Calculated properties

Calculations on the Ca_Ga–B_Ga pair in hexagonal GaN (lowest-energy structure taken separately for each charge) with HSE06 (remark: it may have changed its form; not checked against measurements) yield a Fermi level above E_V at which the stable charge state changes between 0 and -1, with -2% biaxial strain in the (001) plane of 0.781 eV.